According to HSE06 (partly with r2SCAN force constants) + T-matrix and Boltzmann transport, a vacant Ga lattice site in zinc-blende gallium monoarsenide [F4̄3m] (charge -3, no free-carrier scattering, 1e20 defects/cm³) (remark: the same calculation in r2SCAN missed its lab check on dopants that give free carriers; the defect's scattering is probably a little low; the change in the bonds probably reaches beyond the atoms calculated; from a small supercell, whose images affect the defect strongly; a lower structure may have been missed; this charge state may not be the stable one) has a lattice contribution to thermal conductivity at room temperature including boundary scattering with Lb = 20 nm of 4.83 W/(m K), a lattice contribution to thermal conductivity at room temperature including boundary scattering with Lb = 100 nm of 8.19 W/(m K) and a lattice contribution to thermal conductivity at room temperature including boundary scattering with Lb = 1000 nm of 13.0 W/(m K).

At the rev-vdW-DF2 level, the reaction Co(acac)3(g) + SiCl4(g) + 7/2 H2(g) → CoSi(s) + 6 C2H4(g) + 3 CO2(g) + 4 HCl(g) (acac: acetylacetonate) (remark: this method missed its lab check, putting depositions too far uphill) shows an electronic contribution to the reaction energy of 5.87 eV, a reaction free energy at 200 °C with each gas at 1 bar of -0.30 eV, a reaction free energy at 300 °C with each gas at 1 bar of -1.53 eV and a reaction free energy at 400 °C with each gas at 1 bar of -2.73 eV.

According to HSE06, N at the O position in rhombohedral perovskite lanthanum aluminium oxide (in its lowest form at each charge) (remark: rough, as the host's stress is far from linear; the supercell may bias an open shell's anisotropy; not checked against measurements) has a minimum principal component of the elastic dipole tensor for q = 0 (positive = expansive) of -0.3 eV, a median of the three elastic dipole tensor eigenvalues for the defect with charge 0 (positive when the crystal tends to expand) of 3.8 eV and a largest principal value of the elastic dipole tensor in charge state 0 (positive for lattice expansion) of 5.8 eV.

According to r2SCAN on r2SCAN+rVV10 geometries, an unsupported (1̄01) nanosheet comprising 8 cationic layers of m-ZrO₂ (P21/c) (bare) (remark: not checked against measurements) has a surface energy per unit area (mean of both faces) of 1.47 J/m², a relative energy ΔE referenced to monoclinic P21/c bulk of 404.5 meV per cation and a magnitude of the vacuum-level offset between the two faces of 0.00 eV.

At the LAK level, bcc elemental sodium (r2SCAN structure) shows a ρλ at constant λ of 14.3 ×10⁻¹⁶ Ω m².

At the r2SCAN+rVV10 level, an N atom (bonded to 2 C, and to Si of the surface) of intact adsorbed pyridine on α-cristobalite-type SiO₂(101) with a surface fluorine concentration of 4.9 × 10¹⁸ atoms m⁻² (coverage 0.61 per nm²) shows a d(N–C) of 1.34 Å, a length of the N-Si bond to the substrate of 2.11 Å and a height above the topmost non-hydrogen atom of the adsorbate-free surface of 0.5 Å.

According to r2SCAN, interstitial C in alpha-Al2O3 [R-3c] (net spin 0 μB at charge +4 and 1 μB at charge +3, in a metastable form at charge +4) (remark: the same atoms are lower as another defect; an unsure charge correction; such values missed their lab check) has an E_rel (q = +4, from the q = +3 geometry) of 1.83 eV, a Huang–Rhys factor S for relaxation in charge state +4 from the geometry of charge state +3 of 25, an effective phonon energy at charge +4, +4/+3 configuration coordinate of 67 meV, an E_rel (q = +3, from the q = +4 geometry) of 2.32 eV, a Huang–Rhys factor S for relaxation in charge state +3 from the geometry of charge state +4 of 29 and an effective phonon energy at charge +3, +4/+3 configuration coordinate of 76 meV.

At the transition-state theory on rev-vdW-DF2//r2SCAN+rVV10 level, tetrakis(dimethylamido)hafnium adsorbed on a full inhibitor layer of 1,2,4-triazole (bound by triazole → C2H3N3*; 2.7 per nm²), less one molecule per cell, on bare W(110) (1.48 nm² cell, gas at 10 Pa) (remark: not checked against measurements; with estimated vibrations) shows a log10(θ) at adsorption-desorption equilibrium for the intact molecule, 250 °C, reactions ignored of -3.0.

According to LDA, polar orthorhombic (Pca21) HfO2 with Ti on 6.25% of the cation sites (stress-free, one quasi-random Hf30Ti2O64 cell, single domain, axis 1 the long one and 3 along the polarization as counted from fluorite) (remark: not checked against measurements) has a stiffness tensor element c11 of 416 GPa, a stiffness tensor element c22 of 414 GPa, a stiffness tensor element c33 of 400 GPa, a stiffness tensor element c23 of 136 GPa, a stiffness tensor element c13 of 127 GPa and a stiffness tensor element c12 of 164 GPa.

According to ωB97M-V//ωB97X-D3(BJ), loss of OH from gas-phase SnCl(OH)₃⁺ to form SnCl(OH)₂⁺ (remark: not checked against measurements) has a dissociation energy at 0 K of 1.22 eV.

According to transition-state theory on rev-vdW-DF2//r2SCAN+rVV10, the reaction [C6H6N]* + MoOCl4 → Cl* + [C6H6N]MoOCl3 at a full inhibitor layer of aniline (bound by aniline → C6H6N* + ½ H2; 4.5 per nm²) on clean TiN (100) facet (1.78 nm² cell, gas at 10 Pa) (remark: not checked against measurements; an unconfirmed saddle; other bonds change too; with estimated vibrations) has a decadic logarithm of the reverse reaction rate constant, k in s⁻¹, at 400 °C of 8.4 and a log10 of the probability of reaction per gas-surface collision at 400 °C of -7.0.

At the r2SCAN level, the 24 Ga atoms in amorphous InGaZnO₄ quenched at 3 K/ps (defect-free, quenched sample 5) (remark: not checked against measurements; a learned potential made the glass) shows a mean initial-state Ga 1s BE shift of the 19 atoms with 4 O nearest neighbors (vs. the overall Ga mean) of 0.02 eV and a mean initial-state Ga 1s BE shift of the 4 atoms with 5 O nearest neighbors (vs. the overall Ga mean) of -0.10 eV.